pair of bare Mo(110) and, as its reference, amorphous SiO₂ with 4.1 OH/nm², initial uptake of bis(tert-butylimido)bis(dimethylamido)molybdenum after the inhibitor butanal (100 Pa; a layer with a one-molecule gap in each cell wherever it stays), partial pressure of the precursor: 10 Pa by transition-state theory on r2SCAN+rVV10 (no better than guessing on published processes) (remark: this method missed its lab check on sticking probabilities; first steps on ideal surfaces, not a film's selectivity; one patch of a glass that a learned potential made; the slab has a lower form; this approach missed its lab check on selectivity; uptake on Mo(110) may be too low; uptake on SiO2 may be too high) → lg of the substrate-to-substrate uptake rate ratio, Mo(110) divided by SiO₂, T = 150 °C -65.5, lg of the substrate-to-substrate uptake rate ratio, Mo(110) divided by SiO₂, T = 250 °C -55.1, lg of the substrate-to-substrate uptake rate ratio, Mo(110) divided by SiO₂, T = 350 °C -48.1